Calculated properties

Ta5Mo (Cmmm) by r2SCAN+SOC -> mean density of states in a window of roughly ±0.4 eV centred on E_F 1.130 states/eV per atom
Hg4Cu4As3P (I4mm) by vdW-DF3-opt2 -> mean density of states in a window of roughly ±0.4 eV centred on E_F 0.360 states/eV per atom